Computed values

1. PbLa3 in Pm-3m, no. 221: r2SCAN+SOC (remark: without LO-TO splitting) highest zone-center phonon 99 cm⁻¹
2. SnSiC2 in P-4m2, no. 115: PBEsol (remark: without LO-TO splitting) highest zone-center phonon 706 cm⁻¹